{"compound": "C16H32N6NiO14", "space_group": "P-1", "method": "r2SCAN+rVV10 shifted to the HSE06 gap", "principal refractive index at 589 nm (24° from a)": 1.52, "principal refractive index at 589 nm (axis inclined 26° to c)": 1.78, "real part of the refractive index at 589 nm with the electric field 51° off the b axis": 1.80}
{"compound": "Cs4RbReO6", "space_group": "C2/m", "method": "r2SCAN shifted to the HSE06 gap", "principal refractive index at 589 nm (11° from a)": 2.04, "RI at 589 nm (along b)": 2.05, "principal refractive index at 589 nm (axis inclined 11° to c)": 2.07}
{"compound": "Y6NiSi2S14", "space_group": "P3", "method": "r2SCAN shifted to the HSE06 gap", "index of refraction at 589 nm for light polarized perpendicular to the c-axis": 2.62, "index of refraction along c at a wavelength of 589 nm": 2.61}
{"compound": "CsCrP2Se2S5", "space_group": "C2", "method": "r2SCAN+rVV10 shifted to the HSE06 gap", "principal refractive index at 589 nm (axis nearly normal to the ab plane)": 2.33, "RI at 589 nm (along b)": 2.52, "principal refractive index at 589 nm (4° from a)": 2.58}
{"compound": "M-Nb2O5", "method": "r2SCAN shifted to the HSE06 gap", "index of refraction at 589 nm for light polarized perpendicular to the c-axis": 2.22, "index of refraction along c at a wavelength of 589 nm": 2.25, "expt.": "Nb2O5 (B, C2/c): refractive index 2.64 (at 632.8 nm)"}
{"compound": "BiSnSbO6", "space_group": "P312", "method": "r2SCAN shifted to the HSE06 gap", "index of refraction at 589 nm for light polarized perpendicular to the c-axis": 2.17, "index of refraction along c at a wavelength of 589 nm": 2.15}
{"compound": "Li3AlSiO5", "space_group": "Pna21", "method": "r2SCAN shifted to the HSE06 gap", "refractive index n_a at 589 nm": 1.60, "RI at 589 nm (along b)": 1.59, "index of refraction along c at a wavelength of 589 nm": 1.60}
{"compound": "NaInPu2Cl8", "space_group": "P2/m", "method": "r2SCAN+rVV10 shifted to the HSE06 gap", "principal refractive index at 589 nm (38° from a)": 1.81, "RI at 589 nm (along b)": 1.86, "principal refractive index at 589 nm (axis inclined 42° to c)": 1.87}
{"compound": "RbLiOsBr6", "space_group": "P312", "method": "r2SCAN+rVV10 shifted to the HSE06 gap", "index of refraction at 589 nm for light polarized perpendicular to the c-axis": 1.93, "index of refraction along c at a wavelength of 589 nm": 2.07}
{"compound": "Rb2WI2Cl4", "space_group": "I4/mmm", "method": "r2SCAN+U+rVV10 shifted to the HSE06 gap", "index of refraction at 589 nm for light polarized perpendicular to the c-axis": 2.04, "index of refraction along c at a wavelength of 589 nm": 2.17}
{"compound": "RbGeIO6", "space_group": "P312", "method": "r2SCAN shifted to the HSE06 gap", "index of refraction at 589 nm for light polarized perpendicular to the c-axis": 1.76, "index of refraction along c at a wavelength of 589 nm": 1.70}
{"compound": "Tl2MoI2Cl4", "space_group": "C2/m", "method": "r2SCAN+U+rVV10 shifted to the HSE06 gap", "principal refractive index at 589 nm (12° from a)": 2.36, "principal refractive index at 589 nm (axis inclined 22° to c)": 2.44, "RI at 589 nm (along b)": 2.47}
{"compound": "C2H7AgN6O", "space_group": "P21/c", "method": "r2SCAN+rVV10 shifted to the HSE06 gap", "principal refractive index at 589 nm (axis inclined 12° to c)": 1.64, "RI at 589 nm (along b)": 1.85, "principal refractive index at 589 nm (27° from a)": 1.88}
{"compound": "ZnH2C4O4", "space_group": "C2/c", "method": "r2SCAN shifted to the HSE06 gap", "principal refractive index at 589 nm (axis inclined 52° to c)": 1.59, "RI at 589 nm (along b)": 1.67, "principal refractive index at 589 nm (38° from a)": 1.93}
{"compound": "Na2AgF6", "space_group": "P21/c", "method": "r2SCAN shifted to the HSE06 gap", "RI at 589 nm (along b)": 1.78, "index of refraction along c at a wavelength of 589 nm": 1.81, "RI (589 nm, ⊥ bc plane)": 1.88}
{"compound": "Nd3DyS6", "space_group": "R-3", "method": "r2SCAN+rVV10 shifted to the HSE06 gap", "index of refraction at 589 nm for light polarized perpendicular to the c-axis": 2.48, "index of refraction along c at a wavelength of 589 nm": 2.44}